Simulation summary

AlAsO4 [I-4] / DFT (r2SCAN) / calculated band gap 5.37 eV
RaCaDy4O8 [Pmc21] / DD-r2SCANH (remark: 4f levels left out) / calculated band gap 6.15 eV
SrPb2(BO3)2 [P-3] / hybrid DFT (HSE06) / calculated band gap 4.35 eV
RbAuS3 [C2/c] / r2SCANh / calculated band gap 2.82 eV
CdAl4Sb4S [I-4] / r2SCAN+rVV10 / calculated band gap 1.43 eV
Rb3ErO3 [C2/m] / an optimally tuned hybrid (remark: 4f levels left out) / calculated band gap 4.72 eV
Ti3Re [Fm-3m] / DFT (r2SCAN) / calculated band gap 0.00 eV
wurtzite LiBr [P63mc] / hybrid DFT (HSE06) / calculated band gap 6.15 eV; vs expt.: LiBr (rock salt, Fm-3m): band gap = 7.6 eV (mostly low-temperature values)
CaAs [P-62m] / hybrid DFT (HSE06) / calculated band gap 0.37 eV
Mn3Fe [Immm] / r2SCAN+rVV10 / calculated band gap 0.00 eV
Zn2Si2AsP3 [C2] / G0W0 with spin-orbit coupling / calculated band gap 2.01 eV
Mg2VWO6 [P1] / r2SCAN+U+rVV10 / calculated band gap 0.88 eV
CuCd2GaSe2S2 [Cm] / hybrid DFT (HSE06) / calculated band gap 1.09 eV
InSb3S6 [R3m] / hybrid DFT (HSE06) / calculated band gap 0.98 eV
Dy4Te3S4 [C2/m] / hybrid DFT (HSE06) (remark: 4f levels left out) / calculated band gap 2.08 eV
Ag3SnTe3 [R-3] / r2SCAN+rVV10 / calculated band gap 0.39 eV
Ca4Al6CrO16 [I-4] / hybrid DFT (HSE06) / calculated band gap 4.26 eV
PtVO4 [I41md] / hybrid DFT (HSE06) / calculated band gap 2.08 eV
orthorhombic Sr2Ge [Pnma] / hybrid DFT (HSE06) / calculated band gap 0.78 eV
AgAl3As2Te2 [P-4m2] / G0W0 with spin-orbit coupling / calculated band gap 1.84 eV
Ca3CdTe4 [P-43m] / hybrid DFT (HSE06) / calculated band gap 2.76 eV
Mg2SnF6 [P-31m] / hybrid DFT (HSE06) / calculated band gap 5.45 eV
CuGa2AsTe2 [I-4m2] / DD-RSH-CAM with spin-orbit coupling / calculated band gap 0.97 eV
MnIrCl6 [C2] / hybrid DFT (HSE06) / calculated band gap 0.59 eV